Computed values

CaGeHfO5 (space group C2/c), +3% (001) biaxial strain, out-of-plane dimension fixed
functional: HSE06+BSE
n_BSE(589 nm): 1.976